Simulation summary

When monoclinic RbCuCl3 [C2/c] is calculated with PBEsol, the largest on-site spin moment is 0.506 μB.
We ran PBEsol on the (001) surface plane of orthorhombic PuSi [Pnma] (8.4 Å thick) (remark: doubtful: the result may have an error that comes from the set-up or the analysis) and found that its largest on-site spin moment is 5.136 μB.
We ran mTASK on NaLi2CrO4 [I-42m] and found that its largest on-site spin moment is 1.077 μB.
Measurements on NpAl3 (Pm-3m) find an ordered moment of 1.2 μB (AuCu3 type, for Np, neutron diffraction or Mössbauer). When cubic NpAl3 [Pm-3m] is calculated with r2SCAN, the largest on-site spin moment is 3.727 μB.
When triclinic RbMnO2 [P-1] is calculated with PBEsol (remark: not the ground state), the largest on-site spin moment is 3.202 μB.
We ran r2SCAN on an ultrathin sheet of MnTa2F12 and found that its largest on-site spin moment is 4.434 μB.
When substitutional antimony on the tin site in rhombohedral MgSnF6 [R-3] (on 1 of 4 sublattice sites) is calculated with HSE06 (remark: doubtful: differences from other cells or methods may come from unequal k-meshes, smearings or other settings), the largest on-site spin moment is 0.254 μB.
When a neutral Ce vacancy in CeAl2Ge2 [P-3m1] (30-atom cell) is calculated with AM05, the largest on-site spin moment is 0.707 μB.
When an ultrathin sheet of monoclinic CuB2C8N8 [C2/m] (2-layer stack) is calculated with r2SCAN+D3(BJ), the largest on-site spin moment is 0.752 μB.
We ran PBEsol+SOC on the (110) surface plane of cubic UCo [I2_13] (8.8 Å thick) (remark: doubtful) and found that its largest on-site spin moment is 0.829 μB and its maximum absolute site-resolved orbital moment m_orb is 0.466 μB.
When the (001) surface of CoGeO3 [C2/c] (4.9 Å film) is calculated with r2SCAN+rVV10, the largest on-site spin moment is 2.556 μB.
We ran LDA+U on trigonal Nd2CN2O2 [P-3m1] and found that its largest on-site spin moment is 2.850 μB.
When K2CoS2 [Ibam] is calculated with r2SCAN+rVV10 (remark: not the ground state), the largest on-site spin moment is 2.456 μB.
We ran HSE06 on the (001) surface of Cs2MnSnTe4 [Fddd] (6.3 Å film) and found that its largest on-site spin moment is 4.536 μB.
When the (11-20) surface plane of trigonal AgMnSe2 [P-3m1] (5.6 Å thick) is calculated with HSE12, the largest on-site spin moment is 4.433 μB.
We ran HSE06 on monoclinic Cs4RhO4 [C2/m] and found that its largest on-site spin moment is 1.534 μB.
We ran BLYP on Ba2CuF6 [Cmce] and found that its largest on-site spin moment is 0.677 μB.
Experimentally, Cr2WO6 (P42/mnm) has an ordered moment of 2.1 μB (tetragonal, for Cr, neutron diffraction). When inverse trirutile Cr2WO6 [P42/mnm] is calculated with LDA+U (remark: not the ground state), the largest on-site spin moment is 2.869 μB.
When a sheet of MnNi2S6 [C2/m] (2 layers) is calculated with rVV10, the largest on-site spin moment is 2.777 μB.
We ran TASK on the (110) surface of NiTeO4 [Imma] (8.5 Å film) (remark: not the ground state) and found that its largest on-site spin moment is 0.941 μB.
Experimentally, BiFeO3 (R3c) has an ordered moment of 3.7 μB (perovskite, for Fe, neutron diffraction). We ran vdW-DF-C09 on rhombohedral BiFeO3 [R3c] and found that its largest on-site spin moment is 3.694 μB.
We ran PBEsol on hexagonal CeBr3 [P6_3/m] and found that its largest on-site spin moment is 0.985 μB.
When substitutional silicon on the bismuth site in orthorhombic LaBiAl2O6 [Imm2] (on 1 of 4 sublattice sites) is calculated with BEEF-vdW (remark: doubtful: the result may have an error that comes from the set-up or the analysis), the largest on-site spin moment is 0.281 μB.
When Rb substituting for Ba in Ba2TlNbO6 [R-3] (1 in 8) is calculated with r2SCAN, the largest on-site spin moment is 0.053 μB.